Calculated properties

crystal  space group  method  least pitch of two waveguides at 450 nm [nm]
strontium zinc niobate  P-3m1  MPB, on r²SCAN with the gap of HSE06  715
CaSnF4  P4/mmm  MPB, on r²SCAN with the gap of HSE06  1206
gallium sesquioxide  Cmc21  MPB, on r²SCAN with the gap of HSE06  1365
Y3Sb5O12  I-43m  MPB, on r²SCAN with the gap of HSE06  659
SrAlSiN3  P21  MPB, on r²SCAN with the gap of HSE06  701
GaAlN2  Pmc21  MPB, on r²SCAN with the gap of HSE06  692
paraelectric strontium bismuth tantalum oxide  I4/mmm  MPB, on r²SCAN with the gap of HSE06  592
Y3AlO6  Cmc21  MPB, on r²SCAN with the gap of HSE06  962
hexagonal perovskite Ba5Ta4O15  -  MPB, on r²SCAN with the gap of HSE06  715
Sr5Nb4O15  P-3c1  MPB, on r²SCAN with the gap of HSE06  679
CsNa2BN2  I4/mmm  MPB, on r²SCAN with the gap of HSE06  826
RaZrO3  Pm-3m  MPB, on r²SCAN with the gap of HSE06  742
monoclinic aluminum orthoniobate  -  MPB, on r²SCAN with the gap of HSE06  781
BeAl2SiN4  I-42m  MPB, on r²SCAN with the gap of HSE06  788
lanthanum strontium aluminate  Cmcm  MPB, on r²SCAN with the gap of HSE06  851
MgAl2GeN4  Pmn21  MPB, on r²SCAN with the gap of HSE06  745